Calculated properties

Crystal & Symmetry & Case & Functional & Distance from P to its nearest atom (at the core, charge +1) [Å] & Löwdin charge of P (at the core, charge +1) [e] & Distance of its best site from the core's centre (charge +1) [Å] & Excess Voronoi volume of its best site in the clean core (charge +1) [%] \\
\hline
silicon carbide & F-43m & phosphorus on the silicon site at the undissociated screw dislocation, Burgers vector 1/2⟨110⟩, line along ⟨110⟩, core structure: glide set, reconstructed with a double period, one defect per 12.3 Å of line & r2SCAN & 1.8 & 0.89 & 1.0 & 17.9 \\